DFT results

GGA-PBEsol predicts that the step along [010] on the (100) surface of Ni [#225] (single-layer height, without reconstruction) (remark: the same calculation in r2SCAN+rVV10 missed its lab check) has a step energy ratio β/β_[011] (per unit length) of 1.35 and an isolated-step energy per unit length (extrapolated from terrace widths of 5.2 to 12.1 Å) of 115.9 meV/Å.